Calculated properties

compound & space group & system & theory & result \\
\hline
ordered HgS0.5Te0.5 & No. 166 & at a pressure of 3 GPa & PBE & computed E_g 0.00 eV \\
ordered Ta0.75Nb0.25N & No. 5 & applied [010]–[100] shear of +3.38% & SevenNet-0 (machine-learned potential) & elastic strain energy 5.288 meV atom⁻¹; σ_shear 4.519 GPa \\
MnNiCoPd & No. 99 & - & vdW-DF-C09 & net magnetization 1.61 μB per atom \\
Na4CuPdF8 & No. 2 & - & vdW-DF-cx & net magnetization 0.07 μB per atom \\
NbC & No. 187 & cell parameters taken from NbN & LDA & density of states within about 0.2 eV of the Fermi energy 0.738 states/eV per atom; mean magnitude of the group velocity on the Fermi surface 4.034 10⁵ m/s \\
Ba2SnTiO6 & No. 38 & +1.5% [010] uniaxial strain & PBEsol & cell length a 8.024 Å; b lattice parameter 5.877 Å; unit-cell edge length c 5.811 Å; crystallographic density D_x 6.511 g/cm^3; mean nearest-neighbour distance 2.127 Å; shortest Ba nearest-neighbour distance 2.815 Å \\
Nb3Mo2N5 & No. 12 & - & PBE & crystallographic density D_x 8.464 g/cm^3; mean nearest-neighbour distance 2.138 Å; cell length a 9.831 Å; b lattice parameter 4.334 Å; unit-cell edge length c 6.924 Å; lattice angle β of the conventional cell 134.0 deg \\
Li4MgGeO4 & No. 12 & - & MACE-MPA-0 (machine-learned potential) & frequency of the lowest Γ-point optical mode (negative values denote imaginary frequencies) -212.0 cm^-1 \\